DFT results

Al substituting for Ga, with H added, near the a-SiO2/a-InGaZnO4 interface (6.4 Å into the amorphous InGaZnO4 from interface 1) was studied in HISS (remark: one site in one model; not checked against measurements), where its binding energy of H relative to a free H atom (positive if bound), Fermi level at the VBM of amorphous InGaZnO4 equals 6.11 eV, its E_b(H) at E_F = midgap of a-InGaZnO4 (vs. free H atom, E_b > 0 means bound) equals 4.33 eV and its binding energy of H relative to a free H atom (positive if bound), Fermi level at the CBM of amorphous InGaZnO4 equals 2.55 eV.